Calculated properties

isolated Re adatom on the bare AlN(10-10) surface by transition-state theory on r2SCAN+rVV10 (remark: this method missed its lab check on barriers; assumes that the spin changes freely along the path; functionals disagree on its spin) → rate per path of hopping in the second easiest direction (25 °C) 9.9e-12 s⁻¹, rate per path of hopping in the second easiest direction (100 °C) 7.6e-07 s⁻¹, rate per path of hopping in the second easiest direction (250 °C) 0.29 s⁻¹, rate per path of hopping in the second easiest direction (400 °C) 350 s⁻¹
amorphous Al2O3 with 7.2 OH groups/nm², C atom (in C12H33HfN4; bonded to 2 H, N and C; C-N 1.46 Å, C-C 1.53 Å; one of 3 alike) of reacted Hf(NEtMe)4 (turned into C12H33HfN4 (with H from the slab, on O)), adsorption density 0.45 nm⁻² by r2SCAN ΔSCF on r2SCAN+rVV10 geometries (remark: not checked against measurements; one small patch, and a learned potential made the glass; the surface is metastable, as it has a lower form; other products may be lower) → core-level C 1s binding-energy shift (relative to C bonded to 2 H, N and C in gaseous Hf(NEtMe)4) -0.03 eV
a single O adatom on Ag(100) by PBEsol (remark: not checked against measurements) → adsorption energy from the free atom (negative if bound) -4.197 eV
In-Ga-Zn oxide (amorphous, 1:4:1 metal atomic ratio), Ga atom (neighbours O at 1.86, 1.87 and 1.88 Å; H at 1.58 Å; nearest metal Ga at 3.03 Å; 1.58 Å from the defect) at an O vacancy holding one H (charge -1; as H on metal; the missing O was bonded to 1 In and 2 Ga; nearest metals Ga at 1.8 Å, Ga at 2.0 Å, In at 2.5 Å, Zn at 3.3 Å and Ga at 3.4 Å) by r2SCAN ΔSCF (remark: not checked against measurements; a learned potential made the glass; it may ionize in a larger cell; metals trap two of the electrons, and in HSE06 such forms are almost never as stable as charge +1; without the cell's charged background, about 0.2 eV higher per unit of positive charge) → core-level Ga 2p binding-energy shift (relative to its element's mean in the defect-free film) 0.14 eV
single Zn-for-Ti substitution 1.1 Å under the mixed Si–Ti termination of Ti5Si3(0001), Zn moves off-site on relaxation by RPBE on rescaled rev-vdW-DF2 geometries (remark: the same calculation in rev-vdW-DF2 missed its lab check on pure metals) → substitution energy (Zn taken from solid Zn, Ti returned to solid Ti) 1.64 eV, segregation energy (from the like site 3.8 Å deep, negative if this site is favored) 0.06 eV
a-GaZnO (Ga:Zn = 2:1), Ga atom (bonded to 4 O; 3.27 Å from the defect) at an O vacancy (charge +2; the missing O was bonded to 3 Ga; nearest metals Ga at 1.7 Å, Ga at 1.9 Å, Ga at 2.5 Å, Ga at 3.3 Å and Zn at 3.3 Å) by HSE06 on r2SCAN geometries (remark: such values missed their lab check; a learned potential made the glass; includes a lasting rearrangement of the glass) → quadrupole coupling C_Q of ⁷¹Ga 21.4 MHz
ordered Ga0.5Al0.5Sb (space group P-4m2), Ni_i defect, alloy with ordered site occupancies by DD-RSH-CAM (remark: a lower state may be missing; this method missed its lab check) → highest stable charge 1 e, lowest stable charge 0.00 e
ordered Hf0.5Zr0.5O2 (space group Pc), Ag_Hf defect, spin magnetic moments of 0 and 1 μB in charge states -1 and -2, respectively by HSE06 (remark: such barriers missed their lab check, and real ones can be far lower) → classical capture barrier from the configuration-coordinate curves (electron capture at charge -1) 1.45 eV, Marcus capture barrier (electron capture at charge -1) 1.79 eV
C diffusion along the Σ17 (410)[001] symmetric tilt grain boundary in fcc Cu by r2SCAN (remark: this method missed its lab check) → energy of the substitutional C above the most stable state of C there 0.80 eV, energy of the interstitial C above the most stable state of C there 0.00 eV
reconstructed amorphous SiO2 with free OH after addition of HF at 5.5 per nm², recoil ejection of SiF2(OH) from the surface, single trajectory, recoil energy 14.24 eV, whole SiF2(OH) group kicked along the outward surface normal, 1 Si–O bond to the surface, group's Si atom 1.40 Å below the topmost atom, 1.45 nm² cell, 0 K by r2SCAN molecular dynamics (remark: a learned potential made the glass) → rise of the SiF2(OH) (at 127.3 fs) 3.52 Å, rise of the SiF2(OH) (at 164.8 fs) 4.00 Å, rise of the SiF2(OH) (at 204.96 fs) 4.52 Å
P-4m2 GaAlAs2 with 3.4×10²⁰ Cd atoms/cm³ occupying 3.12% of the Ga positions, non-SOC calculation, ordered alloy host at its undoped r2SCAN lattice constants, periodic neutral impurity array by TASK on r2SCAN geometries (remark: the same calculation in HSE06 missed its lab check) → optical effective mass along c (undoped host with as many holes in rigid bands) 0.460 m_e, optical effective mass perpendicular to c (undoped host with as many holes in rigid bands) 0.466 m_e
monoclinic HfO2 (space group P21/c), N on O's site next to N on O's site, on the O site with 3 Hf neighbours at a mean 2.08 Å and the O site with 3 Hf neighbours at a mean 2.08 Å, net spin 1 μB at charge +3 and 2 μB at charge +2, in a metastable form at charge +2 by HSE06 (remark: it has rearranged away from the named sites) → transition level above valence band (+3/+2) 2.33 eV, transition level below conduction band (+3/+2) 3.39 eV
the aqueous cleavage of the Ge-Si bond of Ge(SiH3)(OH)F-SiH3 (a cluster model of SiGe) by water, 3 further explicit waters, in pure water, associative path by ωB97M-V/SMD//B3LYP-D4 (remark: this method missed its lab check; ωB97M-V's barriers for Ge and SiGe are far above those from measured etch rates) → gas-phase electronic part of the Gibbs energy barrier at 25 °C 137.3 kJ/mol, continuum solvation part of the Gibbs energy barrier at 25 °C -26.2 kJ/mol, zero-point part of the Gibbs energy barrier at 25 °C 0.9 kJ/mol, thermal enthalpy part of the Gibbs energy barrier at 25 °C -2.5 kJ/mol, entropic (-TΔS) part of the Gibbs energy barrier at 25 °C 48.6 kJ/mol
gas-phase ligand exchange WH2Cp2 + SiH2I2 → WHCp2I + SiH3I by ωB97X-D3(BJ) → reaction entropy at 298 K and 1 bar -4.4 J/(mol K), zero-point contribution to the reaction enthalpy 1.1 kJ/mol
reaction chd* → cyclo[CH2CHCHCHCHCH]* + H* on Mo(110) precovered with 10.7 CO per nm², 1.12 nm² cell, chd: 1,3-cyclohexadiene by harmonic transition-state theory on rev-vdW-DF2 (remark: this method missed its lab check on clean surfaces' barriers; any barrier to entering the layer is left out; may be too fast, as any rise to the separated fragments isn't counted) → log10 of the reaction probability per collision from the gas (300 °C, if the layer doesn't block it) -4.9
a-GaZnO (Ga:Zn = 1:2), Zn atom (bonded to 3 O; to 4 O without the defect; 1.85 Å from the defect) at an O vacancy (charge +2; the missing O was bonded to 3 Zn; nearest metals Zn at 1.8 Å, Zn at 1.9 Å, Ga at 3.0 Å, Ga at 3.1 Å and Ga at 3.2 Å) by r2SCAN (remark: not checked against measurements; a learned potential made the glass; includes a lasting rearrangement of the glass; without the cell's charged background, about 0.2 eV higher per unit of positive charge; with the core hole its sign may differ) → initial-state Zn 1s binding-energy shift (relative to its element's mean in the defect-free film) 0.62 eV, initial-state Zn 1s binding-energy shift (relative to the same atom without the defect) 0.90 eV
clean (110) surface of RuAl, Ru atom (bonded to 6 C, and to 2 Ru and 2 Al of the surface) of intact adsorbed RuCp2, adsorption density 1.00 nm⁻² by r2SCAN ΔSCF on r2SCAN+rVV10 geometries (remark: its lab check passed, but had no case like this; partly dissociated, with a bond stretched by over 18%; at best metastable, as a reacted form is lower; less sure for a transition metal in a compound) → core-level Ru 3d5/2 binding-energy shift (relative to the substrate's own line) 1.03 eV, initial-state part of the Ru 3d5/2 shift (relative to the substrate's own line) 1.16 eV, final-state (screening) part of the Ru 3d5/2 shift (relative to the substrate's own line) -0.13 eV
pristine (110) facet of Ta, ordered monolayer of the thiol C6H5F9S (R-SH → RS* + ½ H2, R = 1H,1H,2H,2H-perfluorohexyl), packing density 2.61 molecules/nm², 1 per supercell by r2SCAN+rVV10 on rev-vdW-DF2 geometries (remark: not checked against measurements) → reaction energy per molecule (from the uncoated surface and the gas, negative if favourable) -3.74 eV, work function of the uncoated surface 5.02 eV
WCl6 on CH3-precovered (4.8 nm⁻²) Si-terminated tetragonal WSi2(112), simulation cell of 1.24 nm² in the surface plane by rev-vdW-DF2 (remark: includes a transfer of charge that depends on the cell, and is probably overstated) → longest W-Cl bond length within the adsorbate 2.38 Å
slab of Pca2_1 Hf0.5Zr0.5O2(111) in contact on both sides with the (111) surface of short-circuited rhodium electrodes, 6 cation planes thick, ordered alloy, fcc Rh strained to fit the film, abrupt single-domain model, polarization counted from cubic fluorite, with 1/2 N added for each outermost cation at its top interface, polarized toward the top interface by r2SCAN+rVV10 (remark: not checked against measurements) → out-of-plane polarization in the film's middle as a share of the bulk's 113 %
amorphous In-Ga-Zn oxide (In:Ga:Zn = 2:3:1), In atom (bonded to 5 O and 1 H; to 6 O without the defect; 2.27 Å from the defect) at an O vacancy holding one H (charge -1; as H on metal; the missing O was bonded to 2 In and 2 Ga; nearest metals Ga at 1.8 Å, In at 2.4 Å, Ga at 2.5 Å, In at 3.1 Å and In at 3.3 Å) by HSE06 on r2SCAN geometries (remark: such values missed their lab check, which had only other elements; a learned potential made the glass; it may ionize in a larger cell; metals trap two of the electrons, and in HSE06 such forms are almost never as stable as charge +1) → quadrupole coupling C_Q of ¹¹⁵In 132 MHz
a-GaZnO (Ga:Zn = 1:1), O atom (bonded to 2 Ga and 1 Zn at 1.84 to 2.03 Å), undefected host, quenched structure no. 8 by r2SCAN (remark: such values missed their lab check; a learned potential made the glass) → quadrupole coupling C_Q of ¹⁷O 5.46 MHz, field-gradient asymmetry η 0.48
gaseous PtMe, name: methylplatinum by G0W0@ωB97X-D3(BJ)//ωB97X-D3(BJ) (remark: not checked against measurements) → binding energy of occupied level 1 (counted from the highest, with levels of like energy grouped) 8.5 eV, binding energy of occupied level 2 (counted from the highest, with levels of like energy grouped) 8.7 eV, binding energy of occupied level 3 (counted from the highest, with levels of like energy grouped) 9.0 eV, binding energy of occupied level 4 (counted from the highest, with levels of like energy grouped) 9.2 eV, binding energy of occupied level 5 (counted from the highest, with levels of like energy grouped) 11.6 eV, binding energy of occupied level 6 (counted from the highest, with levels of like energy grouped) 11.9 eV
gas-phase protolysis Pt(CH3)3Cp + N2H4 → Pt(NH2NH)(CH3)3 + CpH by ωB97X-D3(BJ) → Pt-N distance (new bond in the first product) 2.06 Å, Pt-N Mayer bond order (new bond in the first product) 0.97, Hirshfeld charge on the Pt in the first product 0.51 e, H-C distance (new bond in the second product) 1.11 Å, H-C Mayer bond order (new bond in the second product) 0.92